Computed values

(101) surface of α-cristobalite SiO$_{2}$ with 4.9 fluorine atoms per square nanometer, etch step (*O)3SiF + COF2(g) → (*O)2SiF2 + *OCOF (COF2 breaking the Si-O back bond), in-plane cell area of 1.63 nm² by r2SCAN+rVV10 (remark: this method missed its lab check on barriers) => activation barrier relative to the adsorbed reactants 1.88 eV, saddle-point energy relative to the separated-reactant asymptote 1.56 eV, back-reaction barrier 1.41 eV, overall energy barrier (largest rise from any state to a later one) 1.88 eV
H-passivated Si(110) with a single H bonded to every outermost Si atom, reaction Si-H* + BCl3 → Si-BCl2* + HCl, supercell area of 1.25 nm² by optB88-vdW//r2SCAN+rVV10 (remark: r2SCAN+rVV10 missed its lab check on barriers) => activation energy from the adsorbed state 1.92 eV, ΔE‡ relative to the separated reactants 1.54 eV